At the r2SCAN level, Sn₄CuLiScHf (space group Pmm2, no. 25) shows a N(E) within ~0.2 eV of E_F of 0.452 states/eV per atom.
According to r2SCAN, Y₄TiSb₅ (yttrium titanium antimonide) (space group I4/m, no. 87) has a N(E) within ~0.2 eV of E_F of 0.469 states/eV per atom.
At the r2SCAN+SOC level, In₃Te (indium telluride) (space group Imm2, no. 44) shows a N(E) within ~0.2 eV of E_F of 0.344 states/eV per atom and a ⟨v_F⟩ of 8.938 10⁵ m/s.
According to r2SCAN, the Ni-Cu compound Ni₅Cu (space group P4/mmm, no. 123) has a N(E) within ~0.2 eV of E_F of 1.164 states/eV per atom, a spin polarisation near the Fermi level of -76.09 % and a maximum spin magnetic moment on a single atom of 0.750 μ_B.
According to mBEEF, Ga₂Co₂Ir₂MnHf (space group P4̄m2, no. 115) has a N(E) within ~0.2 eV of E_F of 0.212 states/eV per atom, a spin polarisation near the Fermi level of 55.14 % and a maximum spin magnetic moment on a single atom of 3.292 μ_B.
According to SG4, Hf₄N₃ (hafnium nitride) (space group C2/m, no. 12) (biaxially strained by -3% in the (001) plane) has a N(E) within ~0.2 eV of E_F of 0.307 states/eV per atom, an energy relative to the unstrained structure of 34.62 meV per atom and an average in-plane normal stress (+ tensile, − compressive) of -14.90 GPa.
According to MS-PBEl, the Sr-Au-Al compound Sr₂AuAl (space group R3m, no. 160) (in the Sr₂RhAl lattice) has a N(E) within ~0.2 eV of E_F of 0.966 states/eV per atom and a ⟨v_F⟩ of 3.754 10⁵ m/s.
At the BEEF-vdW level, the Hf-Co-Ga compound Hf₂Co₃Ga (space group R3̄m, no. 166) shows a N(E) within ~0.2 eV of E_F of 0.800 states/eV per atom.